First-principles data

| crystal | case | functional | remark | result |
|---|---|---|---|---|
| bare AlN film surface, (10-10) orientation | reaction H2 → H* + H* (dissociative adsorption), 0.93 nm² cell | r2SCAN+rVV10 | - | QTAIM (Bader) charge of the reacting Al atom at the transition state 2.46 e; QTAIM (Bader) charge of the reacting N atom at the transition state -2.34 e |
| (101) face of α-cristobalite (SiO2) bearing 4.9 single silanols (≡Si–OH) per square nanometre | reaction O-AlMeCl* + H → O-AlMe* + HCl (ligand's removal by a hydrogen atom; following O-H* + AlMe2Cl → O-AlMeCl* + CH4; the grafted Al is bonded to one O and one OH of the surface), 1.63 nm² cell | r2SCAN+rVV10 | charges from the smooth valence density | Bader charge QB (reacting Al, TS) 1.99 e; Bader charge QB (reacting Cl, TS) -0.51 e; Bader charge QB (reacting H, TS) 0.15 e |